Calculated properties

Crystal; Symmetry; System; Theory; Computed lowest direct band-gap energy E_dir [eV]
ScTaCl8; P2; +6.75% shear strain between [010] and [100]; PBE+D3(BJ); 2.147